| Compound | Space group | Method | net magnetization [μB per atom] |
|---|---|---|---|
| Pt7Au3Se20 | P2/m | r²SCAN+rVV10 | 0.00 |